DFT results

RbZnSbCl6 (space group P312, #149) by PET-OMAD-S+D3(BJ) (machine-learned potential) (remark: without LO-TO splitting) -> maximum zone-center phonon frequency (no LO-TO splitting) 258 1/cm
Ru7Pt (space group P-6m2, #187) by HSEsol+SOC -> electronic density of states near the Fermi level (within about 0.2 eV) 0.690 states/eV per atom
ZrCuAl2 (space group Cmcm, #63) by PET-OMat-S (machine-learned potential) (remark: without LO-TO splitting) -> maximum zone-center phonon frequency (no LO-TO splitting) 378 1/cm
alumina (Al2O3) (space group C2/m, #12) by evGW@r2SCAN -> computed electronic band gap 8.19 eV; vs observed: Al2O3 (phase not stated): band gap 8.85 eV (perpendicular orientation)
moissanite-6H (silicon carbide), +2.4% biaxial strain in the (0001) plane by DD-PBE0 -> computed electronic band gap 2.78 eV; vs observed: unstrained SiC (6H, P63mc): band gap 3.0 eV (300 K)
TaMoSi4C6 (space group P3m1) by TM -> formation energy from the elements 0.02 eV/atom
Al2Se5 (space group I4/m, #87), -1% uniaxial strain along [100] by SOGGA11-X -> computed direct gap Eg,dir 4.098 eV
CrReNi8 (space group P4/m, #83) by LDA -> electronic density of states near the Fermi level (within about 0.2 eV) 0.999 states/eV per atom